Calculated properties

Cl at the Σ3 (112)[1-10] symmetric tilt grain boundary (coherent twin) in bcc Mo, Mo-site substitution, solute areal density 2.74 nm⁻²
functional: LAK + Landauer transport
remark: the same calculation in r2SCAN missed its lab check on pure metals' clean boundaries
additional specific resistance due to the solute: 0.294 fΩ m²
area-normalized resistance: 0.960 fΩ m²
average electron reflection coefficient: 52.6 %
Landauer G/A: 0.5474 ×10¹⁵ S/m²

P at the (10-12)[1-210] symmetric tilt grain boundary in hcp Ru, Ru-site substitution, solute areal density 1.46 nm⁻²
functional: LAK + Landauer transport
remark: the same calculation in r2SCAN missed its lab check on pure metals' clean boundaries; may not be converged
additional specific resistance due to the solute: 0.004 fΩ m²
area-normalized resistance: 0.554 fΩ m²
average electron reflection coefficient: 49.2 %
Landauer G/A: 0.8882 ×10¹⁵ S/m²

Ag at the Σ13 (510)[001] symmetric tilt grain boundary in fcc Cu, substituting for Cu, 1.02 solute atoms per nm²
functional: LAK + Landauer transport
remark: the same calculation in r2SCAN missed its lab check on pure metals' clean boundaries; may not be converged
additional specific resistance due to the solute: 0.009 fΩ m²
area-normalized resistance: 0.124 fΩ m²
average electron reflection coefficient: 12.3 %
Landauer G/A: 0.9877 ×10¹⁵ S/m²

F at the asymmetric 104° grain boundary (2 -3 5)/(-1 0 -1) in MnP-type NiSi, lowest arrangement found, 3.16 solute atoms per nm²
functional: PBEsol + Landauer transport
remark: the same calculation in r2SCAN missed its lab check on pure metals' clean boundaries; the solute changed the boundary's structure; may depend on the cell's size; may not be converged
additional specific resistance due to the solute: 0.23 fΩ m²
area-normalized resistance: 2.08 fΩ m²
mean electron reflectance with the (2 -3 5) grain as the incident side: 54.1 %
mean electron reflectance with the (-1 0 -1) grain as the incident side: 57.6 %
Landauer G/A: 0.2680 ×10¹⁵ S/m²

C at the Σ7(321)[-111] symmetric tilt GB in fcc Rh, at interstitial sites, 1.23 atoms nm⁻² of solute
functional: r2SCAN + Landauer transport
remark: this method missed its lab check on pure metals' clean boundaries; may not be converged
additional specific resistance due to the solute: -0.010 fΩ m²
area-normalized resistance: 0.493 fΩ m²
average electron reflection coefficient: 53.3 %
Landauer G/A: 1.080 ×10¹⁵ S/m²

Cl at the Σ11 (113)[1-10] symmetric tilt grain boundary in fcc Ir, Ir-site substitution, solute areal density 8.16 nm⁻²
functional: PBEsol+SOC + Landauer transport
remark: the same calculation in r2SCAN missed its lab check on pure metals' clean boundaries; the solute changed the boundary's structure; the solute may have parted the grains; may not be converged
additional specific resistance due to the solute: 0.838 fΩ m²
area-normalized resistance: 1.17 fΩ m²
average electron reflection coefficient: 69.3 %
Landauer G/A: 0.5945 ×10¹⁵ S/m²

Σ9 (221)[1-10] symmetric tilt grain boundary in CsCl-type NiAl doped with interstitial oxygen, 1.35 solute atoms/nm²
functional: PBEsol + Landauer transport
remark: the same calculation in r2SCAN missed its lab check on pure metals' clean boundaries; a lower structure may exist; may not be converged
additional specific resistance due to the solute: 0.040 fΩ m²
area-normalized resistance: 1.10 fΩ m²
average electron reflection coefficient: 54.0 %
Landauer G/A: 0.4898 ×10¹⁵ S/m²

Si-site Cl in the (112)[1-10] symmetric tilt GB of MoSi2 (C11b), 4.89 solute atoms/nm²
functional: PBEsol + Landauer transport
remark: the same calculation in r2SCAN missed its lab check on pure metals' clean boundaries; may not be converged; sensitive to the cell, as the crystal has few channels
additional specific resistance due to the solute: 4.6 fΩ m²
area-normalized resistance: 18.3 fΩ m²
average electron reflection coefficient: 72.6 %
Landauer G/A: 0.03961 ×10¹⁵ S/m²

Si substituting for Al at the Σ3 (111)[1-10] symmetric tilt grain boundary in CsCl-type RuAl, 6.49 solute atoms per nm²
functional: PBEsol + Landauer transport
remark: the same calculation in r2SCAN missed its lab check on pure metals' clean boundaries; the solute hardly binds there; the solute's site lies off the boundary plane; may not be converged
additional specific resistance due to the solute: 0.040 fΩ m²
area-normalized resistance: 1.54 fΩ m²
average electron reflection coefficient: 68.1 %
Landauer G/A: 0.4421 ×10¹⁵ S/m²